Calculated properties

formula	symmetry	case	method	remark	result
Ni$_{9}$Si$_{2}$Sb	P4/mmm, No. 123	-	HSE06	doubtful: the average over energy may be far from the value at the Fermi level itself, and can even change the other way	density of states within about 0.4 eV of the Fermi level 0.308 states/eV per atom
(0 0 1) LaFeF$_{6}$ surface	Fm$\bar{3}$m, No. 225	4.3 Å thick film	GW (G0W0@r²SCAN)	-	calculated band gap 7.23 eV
(0 0 1) NbNiAs surface	Pnma, No. 62	10.8 Å thick film	SG4	-	density of states within about 0.2 eV of the Fermi level 0.591 states/eV per atom
Mg$_{2}$La$_{3}$Pt$_{2}$AuIn	Amm2, No. 38	-	r²SCAN	-	formation energy -0.94 eV per atom
Ti$_{5}$In$_{2}$Sn	I4/mmm, No. 139	-	HSE06	-	density of states within about 0.4 eV of the Fermi level 0.665 states/eV per atom
Fe3Co2Ni	P4mm	(110) surface, 3.5 Å film	PBEsol+DMFT	-	largest lasting moment of a d shell in the paramagnet 2.615 μB; largest instantaneous moment of a d shell 2.801 μB
Ga$_{2}$Al$_{3}$BSb$_{6}$	Cm, No. 8	-	r²SCAN	-	volume 27.3 Å³ per atom
ordered Hf$_{0.5}$Zr$_{0.5}$C	P$\bar{3}$m1, No. 164	-	r²SCAN	-	lattice constant a 3.306 Å; lattice constant c 16.21 Å
BaCuSF	-	(100) film, about 8 Å thick, with Cl for the outermost F	HSE06	-	electron affinity 2.54 eV
Cs$_{3}$Rb$_{2}$AuBi$_{2}$	R$\bar{3}$m, No. 166	-	r²SCAN	-	elastic constant C44 3.40 GPa; Poisson's ratio (Hill average) 0.307; longitudinal speed of sound in a polycrystal 2.029 km/s; transverse speed of sound in a polycrystal 1.070 km/s; elastic Debye temperature 99.80 K
indium monobismuthide (InBi)	I4/m, No. 87	neutral indium-on-bismuth antisite defect, 24-site supercell, μ_In at the In-rich limit	PBEsol	doubtful	formation energy 0.19 eV
Ti$_{2}$InN MAX phase	-	-	r²SCAN	-	density of states within about 0.4 eV of the Fermi level 0.512 states/eV per atom